We ran r2SCAN on Pd6CuAuIn2 [P-1] (+1.6% biaxial strain in the (001) plane) and found that its lattice constant a is 4.800 Å, its lattice constant b is 7.759 Å, its lattice constant c is 9.355 Å, its density is 11.68 g/cm³, its mean distance to the nearest neighbour is 2.705 Å and its shortest distance from Cu to its first shell of neighbours is 2.656 Å.
We ran HSE06 on NbVO5 [P4/nmm] (-1% uniaxial strain along [001]) and found that its theoretical smallest direct gap is 3.035 eV.
When tetragonal Sc2TiIn [#123] (keeping the Sc2ZrIn lattice) is calculated with HSE06, the density of states within about 0.2 eV of the Fermi level is 0.842 states/eV per atom, the mean Fermi velocity is 3.774 10⁵ m/s, the shear modulus (Hill average) is 33.46 GPa, the Young's modulus (Hill average) is 84.23 GPa, the elastic constant C11 is 115.7 GPa and the elastic constant C12 is 6.11 GPa.
When hexagonal Pt2Zn4InSi [#187] is calculated with PET-OMAD-S (machine-learned potential) (remark: without LO-TO splitting), the highest zone-center phonon is 268 cm-1.
We ran r2SCAN on MnP-type MoAs ((001) biaxial strain, ε = -2%) and found that its density of states within about 0.2 eV of the Fermi level is 0.522 states/eV per atom, its energy relative to the unstrained cell is 10.51 meV/atom and its mean in-plane stress, positive in tension is -5.486 GPa.
When NiPd2In3 [P3m1] is calculated with PBEsol+DMFT, the largest lasting moment of a d shell in the paramagnet is 0.217 μB, the largest instantaneous moment of a d shell is 0.985 μB and the mass enhancement of the quasiparticles is 1.399.
We ran HSE06 on orthorhombic CuAgGa4As2Te4 [#21] (at 8 GPa) and found that its theoretical band gap is 1.27 eV.
We ran DD-r2SCANH on orthorhombic NaAgTe [#67] and found that its theoretical smallest direct gap is 3.303 eV.